Calculated properties

r2SCAN+SOC run on In₄NP₂Sb (P3m1) finished: DOS near E_F (about ±0.2 eV) = 0.084 states/eV per atom
DFT (PBEsol) run on RuIr₃ (Fmmm) finished: V/N = 14 A^3/atom
r2SCAN+SOC run on MgWRh₂ (P4/mmm), +4.5% biaxial strain parallel to (100) finished: DOS near E_F (about ±0.2 eV) = 0.659 states/eV per atom, avg. in-plane stress (+ = tension) = 12.24 GPa
r2SCAN meta-GGA run on CsMg₄PAs₂ (P4/mmm), +2% biaxial strain parallel to (100), zero out-of-plane strain finished: min. optical phonon freq. at Γ (imag. as negative) = 32.91 cm^-1, average high-frequency dielectric constant = 6.126, static refractive index n(0) averaged over directions = 2.475
AM05 run on Pb2HgSnS4 (Pmm2) finished: DOS near E_F (about ±0.4 eV) = 0.159 states/eV per atom
AM05 run on MnRhPtIn (F-43m) finished: magnetization M = 1.1 μB per atom
DFT (PBEsol) run on W₂IrRh (P4/mmm) finished: bulk modulus B = 342 GPa
AFQMC run on RbAlSbH (P3m1) finished: energy of cohesion = 2.848 eV atom⁻¹
PET-OMat-S (machine-learned potential) run on AlSc₂In₂N₅ (Imm2) finished: E_form = -0.8 eV atom⁻¹
DFT (PBEsol) run on Ga₃BN₃P (P3m1) finished: V/N = 12 A^3/atom
DD-r2SCANH run on MgCdSe₂ (Cm) finished: theoretical VBM–CBM gap = 3.1 eV
PET-OMAD-S (machine-learned potential) run on B2 PdAl (Pm3̄m) finished: isotropic aggregate V_P = 5.344 km s⁻¹, polycrystalline transverse sound velocity = 2.605 km s⁻¹, θ_D from the mean sound velocity = 360.8 K
r2SCAN meta-GGA run on Ga₂Al₂N₃As (P3m1), +1% biaxial strain parallel to (0001) (remark: without LO-TO splitting) finished: highest optical phonon frequency at Γ = 708 cm^-1
mTASK run on Cs₂K₂Mg₄SbP₃ (I4mm) finished: theoretical direct band gap = 3.483 eV
DFT (PBEsol) run on Cs₂Na₂STe (P4mm) finished: static refractive index n(0) averaged over directions = 2.072, birefringence Δn (n_e − n_o) = -0.015
MACE-MPA-0 (machine-learned potential) run on GaAlN₂ (R3̄m), uniaxial strain ∥ [0001]: +2.25% finished: energy relative to the unstrained structure = 6.893 meV atom⁻¹, uniaxial tensile stress (negative in compression) = 10.89 GPa
vdW-DF3-opt2 run on SrPtGe₃ (I4mm) finished: DOS near E_F (about ±0.2 eV) = 0.333 states/eV per atom
HSE06 hybrid DFT run on LaRu₂SiAs (I4mm) finished: E_form = -1.1 eV atom⁻¹
PET-OMat-S (machine-learned potential) run on Zn₂PS₄ (I4̄2m) finished: E_form = -0.4 eV atom⁻¹
r2SCAN meta-GGA run on Rb₂AuH₅ (I4mm) (remark: without LO-TO splitting) finished: highest optical phonon frequency at Γ = 2077 cm^-1
DFT (PBEsol) run on TaCo₂Al (Fm3̄m) finished: theoretical VBM–CBM gap = 0.0 eV
PET-OMat-S (machine-learned potential) run on Rh₆CuNiAl₄ (I4/mmm) finished: min. optical phonon freq. at Γ (imag. as negative) = 80.28 cm^-1
vdW-DF3-opt2 run on Hf₂SnGeO₈ (Cmmm) finished: theoretical VBM–CBM gap = 1.9 eV
HSE06 hybrid DFT run on In3GaP3As (Amm2), +3% biaxial strain in the (001) plane (remark: without LO-TO splitting) finished: highest optical phonon frequency at Γ = 327 cm^-1
DFT (PBEsol) run on NiCu₃ (Pmmm) finished: E_form = 0.0 eV atom⁻¹
PET-MAD-S 1.6 (machine-learned potential) run on NbTi₅C₆ (P3̄m1), uniaxial strain ∥ [0001]: -1.5% finished: energy relative to the unstrained structure = 2.993 meV atom⁻¹, uniaxial tensile stress (negative in compression) = -6.003 GPa
DFT (PBEsol) run on YIrP (P6̄2m) finished: E_form = -1.2 eV atom⁻¹
DFT (PBEsol) run on 15R-SiC, -0.8% biaxial strain parallel to (112̄0) finished: energy relative to the unstrained structure = 2.286 meV atom⁻¹, avg. in-plane stress (+ = tension) = -4.472 GPa
r2SCAN meta-GGA run on GaAuBi₂ (R3m), under 1.5 GPa (remark: without LO-TO splitting) finished: highest optical phonon frequency at Γ = 179 cm^-1
SevenNet-0 (machine-learned potential) run on Ti₂AgAl₃ (R3̄m) finished: min. optical phonon freq. at Γ (imag. as negative) = 54.72 cm^-1
r2SCAN meta-GGA run on Ti2PtAu (P4/mmm), on the lattice of Ti2PtPd finished: magnetization M = 0.4 μB per atom
PET-MAD-S 1.6 (machine-learned potential) run on K₂PdF₃Cl (Amm2) finished: V/N = 20 A^3/atom